Formula & Space group & Theory & Result \\
\hline
Fe2Ti8O19 & Amm2 & r²SCAN+U & spin-spiral energy gain over the lowest collinear state 7.6 meV per magnetic atom; twist rate of the spin spiral 299 ° per nm; spin-spiral period 12 Å; deviation from collinearity of the nearest mutually rotated spins in the spin spiral 89 deg \\
Hg2PdSn(100) surface & Cmce, No. 64 & r²SCAN+rVV10 & workfunction 4.5 eV \\